Simulation summary

According to HSE06 on r2SCAN geometries, an interstitial metal atom, La, in organosilicate low-k dielectric (SiCOH) with [CH3]/[Si] = 2/3 (Fermi level at mid-gap) (remark: not checked against measurements; the glass is a bond-switching model; a higher charge may be more stable) has a most stable charge state of 1 e.

At the CCSD(T)//PBE0-D3(BJ) level, the gas-phase reaction AlEt2Cl → AlHEtCl + C2H4 (remark: the same calculation in ωB97M-V missed its lab check) shows an activation enthalpy at 298 K (one step) of 141.9 kJ/mol.

At the r2SCAN molecular dynamics level, a primary knock-on germanium atom in cubic Ge [Fd-3m, no. 227] (bonded to 4 Ge, 144-atom cell at 0 K, kicked about 3° off [100], 52° from pointing at a bonded neighbour, on a line that passes 1.9 Å from the Ge atom 1.5 Å ahead) (remark: not checked against measurements) shows an energy stored in the relaxed damage (after a recoil of 17.2 eV) of 6.23 eV.

According to dielectric-dependent range-separated hybrid r2SCAN, interstitial Sn inside the layer in free-standing monolayer 1T-SnSe2 (remark: a shallow level, mostly set by the cell's size; depends on the cell's size; the same atoms are lower as another defect; such values missed their lab check) has a transition level above valence band (+2/+1) of 1.04 eV, a transition level below conduction band (+2/+1) of 1.32 eV and a transition level relative to the vacuum level (+2/+1) of -6.00 eV.

According to ωB97M-V//ωB97X-D3(BJ), gaseous SnH3(NCO) (name: trihydrido(isocyanato)tin) has a Sn 5p share of the extra electron's orbital in the relaxed anion of 49 %, a Sn 5s share of the extra electron's orbital in the relaxed anion of 18 %, a H 1s share of the extra electron's orbital in the relaxed anion of 15 %, a N 2p share of the extra electron's orbital in the relaxed anion of 7 % and a root-mean-square radius of the extra electron's orbital in the relaxed anion of 2.1 Å.

At the scalar-relativistic r2SCAN level, a single gas-phase pair of neutral Xe and Ta atoms (lowest electronic state found) shows an energy of the next electron configuration found above the lowest (2 Å apart) of 0.09 eV, an energy of the next electron configuration found above the lowest (2.2 Å apart) of 0.12 eV, an energy of the next electron configuration found above the lowest (2.4 Å apart) of 0.13 eV, an energy of the next electron configuration found above the lowest (2.6 Å apart) of 0.10 eV, an energy of the next electron configuration found above the lowest (2.8 Å apart) of 0.05 eV and an energy of the next electron configuration found above the lowest (3 Å apart) of 0.02 eV.

According to DFT-PBEsol, an isolated Ru adatom on Cu(111) whose top layer contains Pb at a fraction of 1/4 (remark: the same calculation in r2SCAN+rVV10 missed its lab check on metal adatoms; the adatom is metastable, as it's lower once it enters or rearranges the surface; functionals disagree on its spin; the added element's arrangement is assumed) has an adsorption energy from the free atom (negative if bound) of -4.991 eV.

At the ωB97X-D3(BJ) level, gaseous FeF2⁻ (quartet, anion of: iron difluoride) shows a harmonic wavenumber (mode 1 of 4 in ascending order) of 143 cm-1, a harmonic wavenumber (mode 2 of 4 in ascending order) of 146 cm-1, a harmonic wavenumber (mode 3 of 4 in ascending order) of 493 cm-1 and a harmonic wavenumber (mode 4 of 4 in ascending order) of 622 cm-1.

At the r2SCAN-D4//rev-vdW-DF2 level, solid Ni(C12H28NP2STe)2 (C12H28NP2STe has SMILES CC(C)P(=S)(N=P([Te-])(C(C)C)C(C)C)C(C)C) (molecular crystal, space group P-1, 1 formula unit per primitive cell) (remark: the same calculation in rev-vdW-DF2 missed its lab check on differences between like compounds; melting and decomposition are ignored; this method overstates metal-organics' vapor pressures, on average over tenfold) shows a log10 of the vapor pressure in Pa (25 °C) of -13.4, a log10 of the vapor pressure in Pa (300 °C) of 3.1, a log10 of the vapor pressure in Pa (350 °C) of 4.5, a log10 of the vapor pressure in Pa (400 °C) of 5.7 and a sublimation temperature at a vapor pressure of 1 Torr of 544 K.

According to PBEsol (partly with r2SCAN force constants) + T-matrix and Boltzmann transport, a Cr substitutional in diamond cubic Si (neutral, 2 unpaired electrons) (remark: the same calculation in r2SCAN missed its lab check; leaves out scattering by the defect's spin or reorientation; from a small supercell, whose images affect the defect strongly) has a threshold defect concentration (lowering the lattice thermal conductivity at 300 K by 10%) of 5.3e+18 cm⁻³ and a threshold defect concentration (lowering the lattice thermal conductivity at 300 K by 50%) of 1.2e+20 cm⁻³.

At the harmonic transition-state theory on RPBE//rev-vdW-DF2 level, N(CH3)3* → CH3N(CH2)CH3* + H* on Al/Rh-terminated RhAl(110) shows a log10 of the forward rate constant in s⁻¹ (200 °C) of 3.4, a log10 of the forward rate constant in s⁻¹ (300 °C) of 5.0, a log10 of the forward rate constant in s⁻¹ (400 °C) of 6.1, a log10 of the backward rate constant in s⁻¹ (300 °C, per site at unit coverages) of 6.2 and a log10 of the reaction probability per collision from the gas (300 °C) of -11.4.

At the HSE06 on r2SCAN geometries level, an O atom (of a hydroxyl; neighbours Ga at 1.97 Å (which has 4 O), Zn at 1.98 Å (4 O); H at 0.979 Å; 0.98 Å from the defect) at interstitial H (charge +1; as a hydroxyl; nearest metals Zn at 2.3 Å, Ga at 2.4 Å, Ga at 2.8 Å, Zn at 3.0 Å and Zn at 3.1 Å) in amorphous GaZnO_x (Ga/Zn = 1/2) (remark: such values missed their lab check; a learned potential made the glass; includes a lasting rearrangement of the glass) shows a quadrupole coupling C_Q of ¹⁷O of 6.75 MHz and a field-gradient asymmetry η of 0.65.

At the DFT-r2SCAN level, an In atom (bonded to 6 O at 2.08 to 2.28 Å) in amorphous 1:3:2 indium-gallium-zinc oxide (defect-free, quenched sample 3) (remark: such values missed their lab check, which had only other elements; a learned potential made the glass; the sign means little, as η is near 1) shows a quadrupole coupling C_Q of ¹¹⁵In of -171 MHz and a field-gradient asymmetry η of 0.90.

At the scalar-relativistic r2SCAN level, an isolated pair of neutral He and Fe atoms (lowest electronic state found, spin-unrestricted) (remark: spin-contaminated, so the true ground state's may differ) shows a net number of unpaired spins (0.7 Å apart) of 0.00, a net number of unpaired spins (1.1 Å apart) of 2 and a net number of unpaired spins (1.2 Å apart) of 2.

At the rev-vdW-DF2 level, CHC* dissociation into CH* and C* on Pt(111) (remark: not checked against measurements) shows a reaction energy (each species adsorbed separately) of -0.85 eV.

According to HSE06 on r2SCAN geometries, an O atom (bonded to 1 In, 1 Ga and 2 Zn; 2.75 Å from the defect) at interstitial H (charge -1; as H on metal; nearest metals Zn at 1.6 Å, Zn at 1.7 Å, In at 2.6 Å, Ga at 2.9 Å and Zn at 3.2 Å) in amorphous 2:1:1 indium-gallium-zinc oxide (remark: such values missed their lab check; a learned potential made the glass; usually not the lowest form at this charge; includes a lasting rearrangement of the glass; the sign means little, as η is near 1) has a quadrupole coupling C_Q of ¹⁷O of -1.97 MHz.